First-principles data

rhombohedral ZnMg3S3Te (space group #160)
functional: PET-MAD-S 1.6 (machine-learned potential)
bulk elastic modulus: 55 GPa

monoclinic BiAlS2 (space group #15)
functional: optB88-vdW
bulk elastic modulus: 69 GPa

cubic Cu2C (space group #225)
functional: PET-OMat-S (machine-learned potential)
bulk elastic modulus: 180 GPa

tetragonal CdAgAsO4 (space group #82)
functional: DFT-PBEsol
bulk elastic modulus: 37 GPa

triclinic Hg4As5P3 (space group #1)
functional: DFT-HSE06
bulk elastic modulus: 54 GPa

tetragonal AlRh2Ta (space group #123)
functional: PET-OMAD-S (machine-learned potential)
bulk elastic modulus: 214 GPa

tetragonal InVZr2 (space group #123)
functional: PET-OMat-S (machine-learned potential)
bulk elastic modulus: 92 GPa

rhombohedral Co3NiSi4 (space group #146)
functional: PET-OMAD-S (machine-learned potential)
bulk elastic modulus: 222 GPa

rhombohedral Ga2B2As3Sb (space group #160)
functional: DFT-r2SCAN
bulk elastic modulus: 89 GPa

hexagonal GaNiW4C2 (space group #187)
functional: MACE-MPA-0 (machine-learned potential)
bulk elastic modulus: 258 GPa

MnCd3Se4 (space group P-42m)
functional: MACE-MPA-0 (machine-learned potential)
bulk elastic modulus: 42 GPa

Ba2ScHfO6 (space group Fm-3m)
functional: PET-OMAD-S (machine-learned potential)
bulk elastic modulus: 138 GPa